Compound  Space group  System  Theory  Remark  Result  experiment
Co₂Ag  No. 164  (101̄1) surface, 4.5 Å film  EAM (force field)  -  surface energy 1.46 J/m2  -
CaPtP  No. 26  (110) surface, 11.5 Å film  DFT-r2SCAN  doubtful: the gap is so narrow that the bands may be crossed or inverted  calculated smallest direct gap 0.100 eV  -
HfZr2TiN4  P3m1  neutral N vacancy (next to 2 N, 3 Ti and 3 Zr), 32-atom cell, from the pure elements  DFT-HSE06  doubtful: it includes the strain energy of another functional's geometry  formation energy 3.07 eV  -
Mo2GaC  R3m  (11-20) surface, 9.0 Å film  DFT-PBEsol  -  calculated band gap 0.00 eV  bulk Mo2GaC (MAX phase): band gap = 0 eV (a metal, no gap)
AsSeCl  No. 156  -  HSE06+D3(BJ)  -  elastic constant C33 39.75 GPa; elastic constant C44 13.64 GPa; Poisson's ratio (Hill average) 0.244  -
aluminum tetraoxycarbide  No. 36  substitutional Au on the Al site (site 3 of 3), 1 in 24  DFT-HSE06  -  calculated widest gap near the Fermi level 3.067 eV; calculated gap between filled and empty levels 1.713 eV  -
PoHgSe₂  No. 12  freestanding sheet, 1 layer  r2SCAN+D3(BJ)  -  cleavage energy 0.49 J/m2  -
Ti₅S₄  No. 87  -  PBEsol+DMFT  -  calculated band gap 0.00 eV  -
Mo2Si  P-31m  -  DFT-r2SCAN  -  density 6.913 g/cm³; mean distance to the nearest neighbour 2.410 Å; lattice constant a 5.867 Å; lattice constant c 5.318 Å; mean distance from Mo to its 4 nearest neighbours 2.449 Å  -
ordered CdGeP₀.₅As₁.₅  No. 5  -  rSCAN  -  hole mass (harmonic mean over directions) 0.066 m_e  -
Ca₂AgO₆At  No. 146  -  DFT-r2SCAN  -  lattice constant a 5.785 Å; lattice constant c 14.87 Å  -
inverse Heusler Fe₂CoSi  -  neutral Co-site vacancy, 32-atom cell  DFT-PBEsol  -  density of states within about 0.4 eV of the Fermi level 0.600 states/eV per atom; spin polarisation near the Fermi level 13.17 %; net spin moment of the cell 36.39 μB; largest spin moment on one atom 2.612 μB  -
Bi5SbS4Te5  P3m1  Br substituting for S (site 1 of 4), 1 in 12  PET-OMat-S+D3(BJ) (machine-learned potential)  -  substitution energy -0.31 eV  -
GeAs₂Te₄  No. 166  substitutional Bi on the As site, 25% Bi  DFT-HSE06  -  calculated widest gap near the Fermi level 0.531 eV; calculated gap between filled and empty levels 0.531 eV  -
ordered Hg₀.₁₂₅Zn₀.₈₇₅S₀.₈₇₅Te₀.₁₂₅  No. 6  substitutional Ag on the Zn site (site 7 of 7), 1 in 14  DFT-r2SCAN  -  substitution energy 1.73 eV  -
barium metatantalate  No. 123  neutral O-site vacancy (4-fold site), 36-atom cell  DFT-PBEsol  doubtful: the moment doesn't fit the electron count, so bands are partly filled on this k-mesh  net spin moment of the cell 1.304 μB; largest spin moment on one atom 0.109 μB  -